Calculated properties

Q: What does r2SCAN meta-GGA give for orthorhombic Ni₂Mn₈N₉ [Cmmm]?
A: The bulk elastic modulus is 202 GPa.

Q: What does rev-vdW-DF2 give for rhombohedral LiAu₂ [R3̄m]?
A: The ΔEf is -0.33 eV per atom.

Task: estimate the r2SCAN meta-GGA result for tetragonal Sr₃V₂MoO₉ [P4/mmm].
Answer: largest local moment 0.92 Bohr magnetons, Js 0.00 T, magnitude of the spin polarisation of the Fermi-level density of states 0.00 % and energy of the lowest non-ferromagnetic order relative to the ferromagnetic state -17 meV per magnetic atom

Q: What does r2SCAN meta-GGA give for TlBaCu4Se4 [Cmmm]?
A: The mass density is 7.08 g/cm³, the energy above the convex hull of competing phases is -5 meV per atom, the cohesive energy Ec is 3.67 eV per atom and the N(EF) is 0.63 per eV per atom.

Task: estimate the r2SCAN meta-GGA result for the (011̄8) facet of rhombohedral Sb₂TeSe₂ [R3m].
Answer: surface energy σ 0.18 J/m²

Q: What does r²SCAN+rVV10 give for the (101) facet of orthorhombic CsAlSb₄ [Pnma]?
A: The work function Φ is 3.60 eV.

Task: estimate the isotropic Eliashberg theory in r²SCAN result for tetragonal VTc₂Si [P4/mmm] (spin-orbit: if heavy).
Answer: r2SCAN superconducting transition temperature from isotropic Eliashberg theory including any spin-orbit correction 1.5 K

Task: estimate the r²SCAN with independent particles and G0W0's gap, at long wavelengths result for Ca4HfTi3Si4O20 [P-1] (gap: G0W0, wavelength: 266, thickness: 500).
Answer: static refractive index in the independent-particle approximation 1.85 and zero-frequency birefringence at the independent-particle level 0.123

Q: What does r²SCAN+U give for low-temperature tetragonal La₂NiO₄?
A: The net magnetic moment μ is 0.00 μ_B/atom.

Q: What does HSE06 hybrid DFT give for tetragonal K₂MnV₂O₇ [P4₂/mnm]?
A: The calculated smallest direct gap is 3.57 eV.

Q: What does r2SCAN meta-GGA give for Ni₃In₂Se₂ shandite?
A: The mass density is 7.80 g/cm³, the energy above the convex hull of competing phases is 27 meV per atom, the cohesive energy Ec is 3.76 eV per atom and the N(EF) is 0.53 per eV per atom.

Q: What does r²SCAN+rVV10 give for Hg2W3MoSe8 [P-3m1]?
A: The volume per atom is 21.8 Å^3/atom.